W-substituted Σ5 (310)[001] STGB (Ru site) of CsCl-type RuAl, solute concentration per unit boundary area: 1.18 nm⁻² | RPBE (remark: not checked against measurements) | E_seg at the most stable site vs. the same site type in bulk RuAl (negative if bound) -1.17 eV